DFT results

Within HSE06 ΔSCF on r²SCAN+rVV10 geometries, a surface Hf atom (bonded to 5 O, and to F of the adsorbate; 1.3 Å below the adsorbate-free surface's top heavy atom) beside reacted F2 (split into 2 × F (on Hf)) on amorphous HfO2 with 6.7 OH groups/nm² (coverage 0.84 per nm²) (remark: its lab check passed, but had no case like this; one small patch, and a learned potential made the glass; other products may be lower; less sure for a transition metal in a compound) is found to have a core-level Hf 4f7/2 binding-energy shift (relative to the substrate's own line) of 0.92 eV.